Computed values

According to RPBE//r²SCAN+rVV10, the etch step (*Si)2(*SiH)SiH + HCl(g) → (*Si)2SiHCl + *SiH2 (HCl breaking the Si-Si dimer bond; biaxially strained by -2%) on (2×1) Si(100) with one hydrogen atom chemisorbed on each atom of the surface dimers (simulation box with 1.14 nm² in-plane area) (remark: not checked against measurements) has an adsorption energy before reaction (negative if bound) of 0.07 eV and a reaction energy (from the separated reactants to the product) of -0.35 eV.
At the RPBE//r²SCAN+rVV10 level, the etch step (*Si)2(*SiCl)GeCl + HCl(g) → (*Si)2GeCl2 + *SiHCl (HCl breaking the Ge-Si dimer bond) on Si0.5Ge0.5(100) 2×1 with a single Cl bonded to each dimer atom (Ge site, starting bonds (Å): Cl 2.16, Si 2.40, Si 2.41, Si 2.46, cell 1.22 nm²) (remark: not checked against measurements; one random arrangement of the alloy) shows an adsorption energy before reaction (negative if bound) of 0.04 eV and a reaction energy (from the separated reactants to the product) of 1.10 eV.
At the ωB97M-V//r²SCAN+rVV10 with a CCSD(T) cluster correction level, the etch step (*O)2SiF2 + HCl(g) → (*O)SiClF2 + *OH (HCl breaking the Si-O back bond; once the site has reacted with 1 HF) on amorphous SiO2 with an OH coverage of 4.1 nm⁻² (1.45 nm² cell, Si site starting with 1.57 and 1.58 Å bonds to F and 1.59 and 1.61 Å bonds to O) (remark: not checked against measurements; one patch of a glass that a learned potential made; one site of one small amorphous model; the surface is metastable, as it has a lower form) shows an adsorption energy before reaction (negative if bound) of -0.38 eV and a reaction energy (from the separated reactants to the product) of 0.09 eV.
At the HSE06-D3(BJ)//r²SCAN+rVV10 level, the reaction Si2H6(g) → Si2H5* + H* (dissociative adsorption) at the two atoms of one dimer (bare Si and bare Si) on clean Si0.75Ge0.25(001)-(2×1) at the in-plane lattice constant of Si (−1.0% strain) (slab model with a 2.36 nm² lateral cell) (remark: not checked against measurements; one random arrangement of the alloy) shows an adsorption energy before reaction (negative if bound) of -0.81 eV and a reaction energy (from the separated reactants to the product) of -2.63 eV.
At the ωB97M-V//r²SCAN+rVV10 level, the reaction OH* + MeSO3H → O3SMe* + H2O (surface group's replacement) on hydroxylated monoclinic HfO2(-111), with 2.3 terminal OH and 2.3 bridging OH per nm² (1.31 nm² cell) (remark: not checked against measurements; a more strongly bound state lies off this path) shows an adsorption energy before reaction (negative if bound) of -0.95 eV.
According to rev-vdW-DF2//r²SCAN+rVV10, the reaction N-SiH(NMe2)2* + H → N-SiH(NMe2)(NMeCH2)* + H2 (hydrogen abstraction by a radical; following N-H* + SiH(NMe2)3 → N-SiH(NMe2)2* + HNMe2; the grafted Si is bonded to one NH of the surface) on β-Si3N4(0001) bearing 6.0 NH2 groups and 6.0 NH groups per nm² (slab model with a 1.50 nm² lateral cell) (remark: not checked against measurements) has an adsorption energy before reaction (negative if bound) of -0.17 eV, a reaction energy (from the separated reactants to the separated products) of -0.69 eV, a reaction energy (from the separated reactants to the adsorbed products, before desorption) of -0.72 eV and a desorption energy of the gaseous product of 0.04 eV.
At the HSE06-D3(BJ)//r²SCAN+rVV10 level, the reaction GeCl2(g) → GeCl2* (addition to dangling bonds; the Ge atom bridges the two sites) at neighbouring atoms of two dimers in one row (bare Ge and bare Ge) on clean Ge(001)-(2×1) surface (slab model with a 2.56 nm² lateral cell) (remark: not checked against measurements; one of the step's bonds has already formed) shows an adsorption energy before reaction (negative if bound) of -1.07 eV.
At the HSE06-D3(BJ)//r²SCAN+rVV10 level, the reaction SiHCl(g) → SiHCl* (addition to dangling bonds; the Si atom bridges the two sites) at two neighbouring atoms of a step's edge (bare C and bare C) on otherwise H-covered 4H-SiC(0001) with bilayer steps (2.62 nm² cell) (remark: not checked against measurements; one of the step's bonds has already formed) shows an adsorption energy before reaction (negative if bound) of -3.62 eV.